According to r²SCAN+SOC, a neutral Bi-on-Ga antisite defect in Bi3Ga3Sc10 (P-62m) (32-atom supercell) has a DOS near EF (about ±0.4 eV) of 0.711 states/eV per atom.
According to OFR2, a neutral missing Al atom (next to 1 Al, 2 As and 4 Sb) in Al2AsSb (Cm) (32-atom supercell) has a DOS near EF (about ±0.4 eV) of 0.337 states/eV per atom.
At the HSE06 hybrid DFT level, a Ba-for-La substitution in Al4CuAg3La2 (C222) (1-in-6 replacement) shows a DOS near EF (about ±0.4 eV) of 0.484 states/eV per atom.
According to BEEF-vdW, an In-for-Pd substitution in Pd2USi2 (Fmmm) (1-in-12 replacement) has a DOS near EF (about ±0.4 eV) of 1.222 states/eV per atom, a total spin moment per cell of 0.000 μB and a maximum site-projected spin moment of 2.261 μB.